Q: What does DFT (r2SCAN) give for tetragonal Hf2Pd (space group I4/mmm) (+1% biaxial (001) strain at constant perpendicular cell length)?
A: The lowest optical phonon at the zone centre (negative if imaginary) is 106.6 cm⁻¹.